Calculated properties

## 4H-silicon carbide, complex of a N dopant on a C site and a P dopant on a C site, 4H polytype, charge +1, spin 1/2, on the hexagonal site of C and the hexagonal site of C, about C1 symmetry, nucleus: C with 4 Si at 1.85 to 1.89 Å, 1.85 Å from the atom with the most spin
DD-PBE0 on HSE06 geometries results
remark: sensitive to the k-mesh
isotropic ¹³C hyperfine coupling constant: 55.1 MHz
dipolar ¹³C hyperfine coupling constant T (A∥ = a_iso + 2T): 2.03 MHz
atomic spin population (Voronoi partitioning): 0.038 electrons